* N diffusion along the Σ11 (113)[1-10] symmetric tilt grain boundary in fcc Rh: PBEsol (remark: the same calculation in r2SCAN missed its lab check) migration barrier of the interstitial N (along [1-10]) 1.02 eV, migration barrier of the interstitial N (along [33-2]) 1.10 eV